Computed values

According to PET-OMat-S (machine-learned potential), Mg2AgGaS4 [Fmm2] has a volume of 22.6 Å³ per atom.

At the PBEsol+DMFT level, orthorhombic Cu2CdO3 [Pmmn] shows a largest lasting moment of a d shell in the paramagnet of 0.831 μB and a largest instantaneous moment of a d shell of 0.934 μB.

At the r2SCAN+rVV10 level, orthorhombic Zn2CdMg3O6 [Pmm2] shows a calculated widest gap near the Fermi level of 1.578 eV and a calculated gap between filled and empty levels of 1.578 eV.

According to vdW-DF3-opt1, tetragonal Ag2Pt5Mg(100) [I4/mmm] (3.9 Å thick layer) (remark: doubtful: it includes the strain energy of another functional's geometry) has a surface energy of 1.95 J/m².